First-principles data

Within rVV10, monoclinic FePS3 [#12] is found to have a mean distance from the Fe site to its 6 nearest neighbours of 2.535 Å. Within GGA-PBEsol, monoclinic HFeO2 [#8] is found to have a mean distance from the Fe site to its 6 nearest neighbours of 2.014 Å. Within GGA-PBE, LiFeAs2O7 [C2] is found to have a mean distance from the Fe site to its 6 nearest neighbours of 2.029 Å. NaFeP2S7 [C2] was studied in GGA-PBE, where its mean distance from the Fe site to its 6 nearest neighbours equals 2.326 Å. Within rev-vdW-DF2, monoclinic FeCl2 [#12] (remark: not the ground state) is found to have a mean distance from the Fe site to its 6 nearest neighbours of 2.454 Å. monoclinic TiFeTe4 [#10] was studied in GGA-PBEsol (remark: not the ground state), where its mean distance from the Fe site to its 6 nearest neighbours equals 2.590 Å. monoclinic FeReS4 [#10] was studied in GGA-PBEsol, where its mean distance from the Fe site to its 6 nearest neighbours equals 2.224 Å. Within GGA-PBE, monoclinic FeGe3SeSTe2 [#6] (remark: not the ground state) is found to have a mean distance from the Fe site to its 6 nearest neighbours of 2.811 Å.